Compound, Symmetry, System, Functional, Remark, Result
La2CdPb, "Amm2, orthorhombic", -, RPBE, "doubtful: the average over energy may be far from the value at the Fermi level itself, and can even change the other way", DOS near EF (about ±0.2 eV) 1.408 states/eV per atom
Si3GeSn2, "Imm2, orthorhombic", (001) in-plane biaxial strain of +1%, DFT (LDA), doubtful, DOS near EF (about ±0.2 eV) 0.044 states/eV per atom
4H-silver, "P6_3/mmc, hexagonal", input structure in space group P63/mmc, SCC-DFTB (tight binding), -, DOS near EF (about ±0.2 eV) 0.346 states/eV per atom; mean carrier speed at the Fermi energy 11.29 10⁵ m/s
Ni4PdCuSn2, "R-3m, rhombohedral", -, DFT-PBEsol, -, DOS near EF (about ±0.2 eV) 0.554 states/eV per atom
selenium (Se), "C2/m, monoclinic", under 4.5 GPa, DFT (LDA), doubtful, DOS near EF (about ±0.2 eV) 0.196 states/eV per atom
MoTe2, -, "sheet, +1.5% uniaxial strain in its plane, at right angles to a shortest lattice vector, other dimensions held", DFT-PBE, doubtful, DOS near EF (about ±0.2 eV) 0.242 states/eV per atom
PbV2SnO6, Fm-3m, -, DFT-PBEsol, -, DOS near EF (about ±0.2 eV) 0.348 states/eV per atom; spin polarization ratio near the Fermi energy 10.80 %; largest local spin magnetic moment μ_spin 0.297 μB
MoNi3, Pmmn, -, RPBE, -, DOS near EF (about ±0.2 eV) 0.865 states/eV per atom
Sr2PtO2S2, "Imm2, orthorhombic", under 9 GPa, r2SCAN+rVV10, doubtful, DOS near EF (about ±0.2 eV) 0.055 states/eV per atom
Zr3Mg, "Pm-3m, cubic", -, PBEsol+SOC, -, DOS near EF (about ±0.2 eV) 1.103 states/eV per atom; mean carrier speed at the Fermi energy 2.205 10⁵ m/s
TaWCo6, "P4/mmm, tetragonal", -, WC, -, DOS near EF (about ±0.2 eV) 0.945 states/eV per atom
VSnSe3S, -, "sheet, +0.8% biaxial strain in its plane", DFT-PBEsol, -, DOS near EF (about ±0.2 eV) 0.435 states/eV per atom; spin polarization ratio near the Fermi energy 22.71 %; largest local spin magnetic moment μ_spin 0.523 μB; strain-induced change in total energy 1.041 meV atom⁻¹; avg. in-plane σ2D (tension > 0) 0.528 N/m